Simulation summary

Within r2SCAN ΔSCF on r2SCAN+rVV10 geometries, a surface Ti atom (bonded to 8 Si, and to As of the adsorbate; level with the adsorbate-free surface's top heavy atom) beside intact adsorbed AsH3 on bare C54-TiSi2(001) (coverage 0.64 per nm²) (remark: its lab check passed, but had no case like this; the thin slab distorts; the surface is metastable, as it has a lower form; its calibration, in a metal, may not carry over; at best metastable, as a reacted form is lower) is found to have a Ti 2p3/2 core-level binding energy relative to EF (calibrated against one experimental peak) of 453.73 eV.

Complex of one Hf atom on an Al site and one Al vacancy in HfAl in Cmcm was studied in r2SCAN + transition-state theory with r2SCAN vibrations (remark: this method missed its lab check on diffusion in compounds; uses lower magnetic states in which it wasn't relaxed), where its log10 of the defect diffusion coefficient along the c axis in cm²/s at 300 °C equals -11.7.

Fe_Ge in diamond-cubic Ge in Fd-3m (N↑ − N↓ equivalent to 2 μB at q = 0 and 3 μB at q = -1, higher-lying local minimum at q = -1) was studied in HISS (remark: the spin is unsure; may be a broken-symmetry spin state; such values missed their lab check), where its vertical emission energy for recombination of a conduction band electron with the defect in charge state 0 equals 0.81 eV, its optical ionization energy (vertical) for electron detrapping from charge -1 equals 0.91 eV, its Eem^vert (h⁺ capture, initial q = -1) equals 0.15 eV and its vertical photoionization energy for hole emission from charge state 0 equals 0.26 eV.

Within r2SCAN+rVV10, a free-standing (-111) film of 5 cation layers cut from monoclinic (P21/c) HfO2 (with 1 × (O replaced by 2 F) on each face per 44 Å² cell) (remark: not checked against measurements) is found to have a mean cation q_Bader (cation layer 1 from the surface, two-face average) of 2.67 e, a mean cation q_Bader (cation layer 2 from the surface, two-face average) of 2.66 e and a mean cation q_Bader (cation layer 3 from the surface, two-face average) of 2.65 e.

Within a collision-limit estimate on PBE0-D3(BJ), the gas-phase reaction Mg(iPrCp)2 → Mg(iPrCp) + iPrCp (remark: not checked against measurements) is found to have a log10(k∞,max/s⁻¹) at 200 °C of -14.3, a log10(k∞,max/s⁻¹) at 300 °C of -8.1 and a log10(k∞,max/s⁻¹) at 400 °C of -3.7.

adsorbed BCl3 on Si(111):Cl with every surface Si site bearing one Cl (adsorbed as the whole molecule, 0.87 per square nanometre) was studied in rev-vdW-DF2//r2SCAN+rVV10 (remark: not checked against measurements), where its adsorption energy, defined as E(adsorbate/surface) − E(surface) − E(free adsorbate) equals -0.26 eV.

the gas-phase reaction [BMe2(NEtMe)]2 → 2 BMe2(NEtMe) was studied in CCSD(T)//PBE0-D3(BJ) (remark: not checked against measurements), where its heat of dissociation at 298 K equals 45.7 kJ/mol.

Within r2SCAN+rVV10//rev-vdW-DF2, the surface reaction MoO(OH)Cl2_ads → MoOCl2_ads + OH_ads over Mo(321) (remark: this method puts whole depositions too far uphill) is found to have a reaction energy with each species adsorbed separately of -0.46 eV.

Within scalar-relativistic LDA, an isolated Si⁰–Os⁰ atom pair (lowest electronic state found, head-on collision, vs. center-of-mass energy) (remark: not checked against measurements; lacks spin-orbit coupling, which matters here) is found to have a minimum interatomic separation R_min in a collision at 1 eV of 1.604 Å, a minimum interatomic separation R_min in a collision at 3 eV of 1.557 Å, a minimum interatomic separation R_min in a collision at 10 eV of 1.443 Å, a minimum interatomic separation R_min in a collision at 30 eV of 1.264 Å and a minimum interatomic separation R_min in a collision at 100 eV of 1.023 Å.

the Fe(PF3)⁺ + PF3 + 2e⁻ channel in electron ionization of gas-phase Fe(PF3)2 was studied in PBE0-D3(BJ)//ωB97X-D3(BJ) (remark: not checked against measurements), where its thermodynamic threshold (T = 0 K) equals 7.62 eV.

O-deficient t-Hf0.75Zr0.25O2 (P42/nmc) with 4.69% of O sites vacant and uncompensated (fully relaxed, single Hf24Zr8O61 SQS) was studied in HSE06 on r2SCAN+rVV10 geometries (remark: the same calculation in r2SCAN+rVV10 missed its lab check), where its total energy relative to the ferroelectric orthorhombic phase (Pca21) equals 52.7 meV per formula unit.

the aqueous cleavage of the Ga-O bond of [Ga(OH)3-OSi(OH)3]⁻ (a cluster model of a silicate of Ga) by HCl (3 further explicit waters, etchant at 1 mol/L, its parts already together, a path on which the metal first binds the new group) was studied in r2SCAN-D4/SMD//B3LYP-D4 (remark: this method missed its lab check; includes the metal's uptake of water; the metal may hold too few waters; forms with a further bridge, which can be much lower, were left out), where its G(reactant complex) − G(separated reactants) at 25 °C equals -36.6 kJ/mol, its intermediate free energy referenced to the free reactants (bond not yet broken, entering group other than water bonded to the metal, 25 °C) equals -48.0 kJ/mol, its free-energy change from the separated reactants to the second transition state (Ga–O bond scission accompanied by hydrogen transfer) at 25 °C equals -13.6 kJ/mol and its ΔG of the product complex vs. separated reactants (25 °C) equals -37.1 kJ/mol.